Computed values

tetragonal ZnMgO2(110) slab (P4/mmm), d_slab = 12.6 Å by HSE06@PBE => conduction band minimum below the vacuum level 2.57 eV
monoclinic Al3In2As4Sb (Cm), Sb_i^0 defect, calculated in a cell of 30 atoms by HSE06 (remark: doubtful: a missing or small moment may come from starting with too little spin, or none) => calculated occupied-unoccupied gap 0.000 eV, net magnetic moment of the simulation cell (spin only) 0.000 μB, maximum spin magnetic moment on a single atom 0.000 μB
BN (P-6m2), neutral N vacancy (site 1 of 2), 48-atom cell by LDA (remark: doubtful: the moment doesn't fit the electron count, so bands are partly filled on this k-mesh) => net magnetic moment of the simulation cell (spin only) 0.804 μB, maximum spin magnetic moment on a single atom 0.158 μB
PtNiSi2 (Pmc21), (010) surface, 17.3 Å film by PET-OMat-S (machine-learned potential) => E_surf 1.83 J/m^2
rhombohedral B2O3 (R-3c), nanosheet, thickness of 2 layers by SCAN => calculated energy band gap 5.71 eV; vs measured: bulk B2O3 (α, hexagonal, P3121): band gap = 9.0 eV
PtCu3 (Pm-3m) by r²SCAN => average volume per atom 12.5 Å³/atom
tetragonal InLiO2 (I4_1/amd), V_O^0 defect, referenced to the elemental phases, 32 atoms per supercell, biaxial ε∥ = +1.2% in (001) by PBEsol => defect formation enthalpy ΔHf 4.07 eV
Y2In (P63/mmc), (11-20) surface, 8.0 Å film by vdW-DF-C09 => calculated energy band gap 0.00 eV
rhombohedral GaIn3P4(11-20) slab (R3m), d_slab = 10.2 Å by PBEsol => VBM depth below vacuum 5.22 eV
cuprite-type Ag2O(111) slab, d_slab = 5.4 Å by PBEsol => E_surf 0.62 J/m^2
monoclinic SnGeS2Se2 (Pm), nanosheet, thickness of 3 layers by r²SCAN+rVV10 (remark: doubtful) => VBM depth below vacuum 5.81 eV
rhombohedral Bi2Te3 (R-3m), nanosheet, 1 monolayer by revPBE+D3(BJ) => VBM depth below vacuum 5.11 eV; vs measured: Bi2Te3 (R-3m): ionisation energy = 5.3 eV (photoemission threshold)
zinc-blende GeC (F-43m) by GFN1-xTB (tight binding) => compression modulus 159 GPa
AlBAs2 (R3m), (11-20) surface, 5.5 Å film by PBE (remark: doubtful: it includes the strain energy of another functional's geometry) => E_surf 0.54 J/m^2
orthorhombic Ge2NBr (Pmn2_1), nanosheet, thickness of 2 layers by rev-vdW-DF2 => mean nearest-neighbour (NN) spacing 2.177 Å, geometric thickness (center to center of the outermost atoms) 18.66 Å, average spacing between neighboring layers 10.69 Å
SnSiSe4, nanosheet by PBE => work function φ 5.60 eV